PtAl<sub>2</sub> (platinum dialuminide) (space group Fm-3m) (CaF2-type lattice under a superposed triaxial tension of 2 GPa, sheared in the (001) plane in the [110] direction, other stresses relaxed, referenced to the hydrostatic state) was studied in r²SCAN (remark: past the first instability in r2SCAN), where its true shear stress (at 35% shear strain) equals 13.5 GPa, its true shear stress (at 38.5% shear strain) equals 15.4 GPa, its true shear stress (at 42% shear strain) equals 16.8 GPa, its true shear stress (at 43.8% shear strain) equals 16.8 GPa and its true shear stress (at 45.5% shear strain) equals 16.0 GPa. Within GGA-PBEsol, BAs (boron monoarsenide) (space group F-43m) ((111)[11-2] shear test under a steady hydrostatic tensile preload of 2 GPa, otherwise free to deform, stress and strain zeroed after preloading) is found to have a true shear stress (at 42% shear strain) of 18.4 GPa, a true shear stress (at 45.5% shear strain) of 18.3 GPa, a true shear stress (at 49% shear strain) of 18.4 GPa, a true shear stress (at 52.5% shear strain) of 18.2 GPa and a true shear stress (at 56% shear strain) of 18.0 GPa.